PBEsol ΔSCF on r²SCAN+rVV10 geometries predicts that a surface Zr atom (bonded to 8 O; 1.6 Å below the adsorbate-free surface's top heavy atom) beside reacted acetylacetone (enol) (split into C5H7O2 (on Zr) and H (on O)) on hydroxylated monoclinic ZrO2(-111), with 4.5 bridging OH per nm² (coverage 0.75 per nm²) (remark: its lab check passed, but had no case like this; its calibration, in a metal, may not carry over; other products may be lower; less sure for a transition metal in a compound) has a Zr 3d5/2 binding energy (referenced to the vacuum level of the adsorbate-free surface, calibrated to one measured line) of 186.09 eV.